{"compound": "211 MAX phase vanadium aluminium carbide", "system": "neutral vanadium vacancy (Vac(V)), 32-atom supercell, referenced to the pure elements", "method": "revTPSS", "remark": "doubtful: it includes the strain energy of another functional's geometry", "E_form [eV]": 4.05}
{"compound": "Ge7C", "space_group": "P3m1, no. 156", "system": "neutral C vacancy (V(C)), 32-atom host supercell, C-rich regime", "method": "TPSS", "remark": "doubtful: it includes the strain energy of another functional's geometry", "E_form [eV]": -2.05}